The reaction O-H* + Ti(C5Me5)(OMe)3 → O-Ti(C5Me5)(OMe)2* + MeOH (first ligand exchange) on hydroxylated α-phase Al₂O₃(0001) at 15.3 bridging OH per nm² (1.37 nm² supercell) was studied in r²SCAN+rVV10 (remark: so low a frequency is only rough), where its transition-state ν_imag (lower bound) equals 71 1/cm. The reaction Si2H6(g) → SiH3* + SiH3* (dissociative adsorption; SiH3 goes to the In atom and SiH3 to the P atom) at two top atoms that face each other across a trough (bare In and bare P) on bare InP (110) surface (1.47 nm² supercell) was studied in r²SCAN+rVV10 (remark: so low a frequency is only rough), where its transition-state ν_imag (lower bound) equals 143 1/cm.